According to vdW-DF-C09, MnFe2Pd4Pt5 in Pmm2 (on the lattice of MnFe2Pd4Ni5) has a total magnetic moment per atom of 1.00 Bohr magnetons per atom.
At the DFT-PBE level, ErAgOS in I-4m2 shows a mean atomic volume of 18.0 Å³/atom.
According to DFT (LDA), Ge2SiN4 in Imma (under +3.6% shear between [001] and [100]) (remark: doubtful) has a directionally averaged hole effective mass (harmonic mean) of 0.913 m₀.
According to DFT-PBEsol, Hf3ZrC2N2 in I4/mmm ((001) biaxial strain, ε = -2.25%) has an average DOS within approximately ±0.2 eV of the Fermi level of 0.214 states/eV per atom, an energy relative to the unstrained structure of 26.98 meV atom⁻¹ and an average in-plane normal stress (+ tensile, − compressive) of -16.91 GPa.
At the DFT-PBE level, Zn2SeTe in P3m1 (+1.5% biaxial strain in the (11-20) plane, other dimensions held) (remark: without LO-TO splitting) shows a highest Γ-point phonon frequency of 185 1/cm.
According to GW (G0W0 from PBEsol), NaBiZr2O6 in Amm2 has a computed minimum direct band gap of 5.039 eV.
According to MACE-MPA-0 (machine-learned potential), ScInO3 in R3c ((10-10) biaxial strain, ε = -1%) has an energy relative to the unstrained structure of 2.026 meV atom⁻¹ and an average in-plane normal stress (+ tensile, − compressive) of -2.587 GPa.
At the DFT (LDA) level, Ge2BiGaTe5 in P3m1 (under 3 GPa pressure) shows a total DOS at the Fermi energy of 0.222 states/eV per atom.